Simulation summary

| Compound | System | Method | Remark | Computed centroid of the lowest in-gap impurity band above the VBM [eV] | Computed E_IB,bottom − E_V for the lowest impurity band in the gap [eV] | Computed lowest gap impurity band, upper edge above the VBM [eV] | Filling fraction of the lowest-lying in-gap impurity band [%] | Tellurium share of the lowest impurity-derived band in the band gap [%] | Percentage of the lowest in-gap impurity band on the neighbors of Te [%] |
|---|---|---|---|---|---|---|---|---|---|
| tellurium-doped 4H-SiC (P6_3mc) with [Te_C] = 3.8×10²⁰ cm⁻³ (0.781% of that sublattice) | periodic array of neutral dopants, hexagonal site beside 4 Si, at the undoped r2SCAN lattice, site symmetry m, no SOC | r2SCAN meta-GGA | not checked against measurements; another form is close in energy, and other methods may prefer it | 0.05 | -0.09 | 0.23 | 100 | 18 | 4 |